DFT results

With r2SCAN, we obtain for monolayer Ga2Se3 in the α-In2Se3 structure (at -2% biaxial strain, in a form that is polar, but stacked as AbBaC, on the polar form's lattice) (remark: not checked against measurements) a ΔE_tot w.r.t. the polar polymorph of 11.54 meV per 5-atom cell.
With r2SCAN+rVV10, we obtain for an α-In2Se3-type monolayer of Ga2S3 (at +1% biaxial strain, in a form that is polar, but stacked as AbBaC, on the polar form's lattice) (remark: not checked against measurements) a ΔE_tot w.r.t. the polar polymorph of 4.54 meV per 5-atom cell.